Simulation summary

- CaF2 in Fm-3m, fluorite-type structure, in tension along [100], other stresses relaxed: RPBE (remark: the same calculation in r2SCAN missed its lab check; in r2SCAN an instability sets in before the peak) ideal tensile strength (first maximum of the true stress) 32.0 GPa